First-principles data

With r2SCAN+rVV10, we obtain for tetragonal HfO2 (P42/nmc) with cation sites 12.5% occupied by Mo and 6.25% vacant as charge compensation (unstressed, disorder represented by a single Hf26Mo4O64 quasirandom cell) (remark: the tetragonal cell is distorted, and is tetragonal only on average) a volume per cation of 33.21 Å^3. Calculations on the reaction O-H* + SiH3(NiPr2) → O-SiH3* + HNiPr2 (first ligand exchange) on hydroxylated (0001) surface of α-Al2O3 with a bridging OH density of 15.3 nm⁻² (lateral cell area of 1.37 nm²) with rev-vdW-DF2//r2SCAN+rVV10 (remark: not checked against measurements) yield an adsorption energy prior to reaction, negative for binding of -0.57 eV, a ΔE_rxn from the separated reactants to the separated products of -0.57 eV, a reaction energy ΔE, separated reactants → separated products, at the most favorable site found of -0.79 eV, a reaction energy ΔE, separated reactants → adsorbed products (before desorption) of -1.06 eV and a product desorption energy of 0.49 eV.